We ran TPSSh on SnGe2SeTe2 (space group Immm) and found that its calculated VBM–CBM gap is 0.47 eV.

When ordered PuSe0.25S0.75 (space group Pm-3m) ((001) in-plane biaxial strain of +1.6%) is calculated with HSE06 hybrid DFT, the calculated VBM–CBM gap is 0.00 eV.

We ran WC on ordered In0.625Ga0.375As (space group Pmm2) (Pmm2 configuration, 38% heteroatomic pairs) and found that its calculated VBM–CBM gap is 0.00 eV.

We ran HSE06 hybrid DFT on ordered Cu2ZrTe2.5S0.5 (space group Cm) ((001) in-plane biaxial strain of +3%) and found that its calculated VBM–CBM gap is 0.86 eV.

We ran HISS on AgZnBi (space group C2/m) ((010) in-plane biaxial strain of +2.4%, no out-of-plane cell relaxation) and found that its calculated VBM–CBM gap is 0.00 eV.

When K2LiScBr6 (space group I4/m) ((001) in-plane biaxial strain of +1.5%, no out-of-plane cell relaxation) is calculated with r2SCAN0, the calculated VBM–CBM gap is 5.58 eV.

We ran HSE06 hybrid DFT on ordered LiSn1.5Si0.5Te3 (space group C2/m) and found that its calculated VBM–CBM gap is 0.00 eV.

We ran M05 on ordered In0.2Al0.8P0.2Sb0.8 (space group I-4) (pressure: 1.5 GPa) and found that its calculated VBM–CBM gap is 2.50 eV.

When Zn3Al3Si2TaO14 (space group P321) is calculated with HSE06 hybrid DFT, the calculated VBM–CBM gap is 5.08 eV.

We ran revPBE0 on BiNS2F6 (space group Cmmm) (strained +1.5% in shear between [100] and [010]) and found that its calculated VBM–CBM gap is 3.69 eV.

When Ni4BGe (space group P4/mmm) is calculated with HSE06 hybrid DFT, the calculated VBM–CBM gap is 0.00 eV.

We ran GW (G0W0@r2SCAN) on antiperovskite Ca3SnO ((110) in-plane biaxial strain of +1.5%, no out-of-plane cell relaxation) and found that its calculated VBM–CBM gap is 0.80 eV.